crystal & case & method & remark & base-10 logarithm of the rate constant (s⁻¹) at 100 °C, with the adsorbed state as the initial state & base-10 logarithm of the rate constant (s⁻¹) at 200 °C, with the adsorbed state as the initial state & base-10 logarithm of the rate constant (s⁻¹) at 300 °C, with the adsorbed state as the initial state & base-10 logarithm of the rate constant (s⁻¹) at 400 °C, with the adsorbed state as the initial state \\
\hline
Si(100)-(2×1), with one H on each dimer atom & reaction Si-H* + Ti(NMe2)4 → Si-Ti(NMe2)3* + HNMe2 (ligand exchange on a hydrogen-ended surface), 1.18 nm² cell & transition-state theory on ωB97M-V//r²SCAN+rVV10 & not checked against measurements; a lower path may exist & 1.7 & 4.0 & 5.6 & 6.7 \\